Calculated properties

| Compound | Space group | Theory | Result |
|---|---|---|---|
| Ti6GaSb | No. 38 | r2SCAN | ρ 5.81 g/cm³; formation energy ΔE_cp relative to the most competing phases 13 meV atom⁻¹; atomisation energy per atom 4.57 eV/atom; DOS at E_F 0.52 per eV per atom |
| Hg8Cd7ReTe8S8 | No. 1 | r2SCAN | ρ 6.65 g/cm³; formation energy ΔE_cp relative to the most competing phases 200 meV atom⁻¹; atomisation energy per atom 2.18 eV/atom; DOS at E_F 0.12 per eV per atom |
| Pr4Te3Se | No. 166 | r2SCAN | ρ 6.74 g/cm³; formation energy ΔE_cp relative to the most competing phases 9 meV atom⁻¹; DOS at E_F 0.45 per eV per atom |
| Cu2CdSnSe2S2 | No. 5 | r²SCAN+rVV10 | ρ 5.36 g/cm³; formation energy ΔE_cp relative to the most competing phases 18 meV atom⁻¹; atomisation energy per atom 3.54 eV/atom |
| La2Pt2Bi | No. 127 | r2SCAN | ρ 11.41 g/cm³; atomisation energy per atom 5.49 eV/atom; DOS at E_F 0.51 per eV per atom |
| Sc5CO5 | No. 12 | r2SCAN | ρ 4.01 g/cm³; formation energy ΔE_cp relative to the most competing phases 57 meV atom⁻¹; atomisation energy per atom 6.91 eV/atom; DOS at E_F 0.18 per eV per atom |
| GaTaO3 | No. 12 | r2SCAN | ρ 5.79 g/cm³; formation energy ΔE_cp relative to the most competing phases 171 meV atom⁻¹; atomisation energy per atom 6.21 eV/atom |
| NiGeO3 | No. 148 | r²SCAN+U | ρ 6.18 g/cm³; formation energy ΔE_cp relative to the most competing phases 25 meV atom⁻¹ |
| Tl2Pb2Te3 | No. 15 | r²SCAN+rVV10 | ρ 7.86 g/cm³; formation energy ΔE_cp relative to the most competing phases 84 meV atom⁻¹; atomisation energy per atom 2.96 eV/atom |
| HoAgBi2 | No. 129 | r²SCAN+rVV10 | ρ 11.23 g/cm³; formation energy ΔE_cp relative to the most competing phases 38 meV atom⁻¹; DOS at E_F 0.34 per eV per atom |
| Hf7Ta(P2O7)8 | No. 1 | r2SCAN | ρ 3.99 g/cm³; formation energy ΔE_cp relative to the most competing phases 10 meV atom⁻¹; atomisation energy per atom 6.16 eV/atom |
| ZrGeTe4 | No. 36 | rev-vdW-DF2 | ρ 6.31 g/cm³; formation energy ΔE_cp relative to the most competing phases -5 meV atom⁻¹ |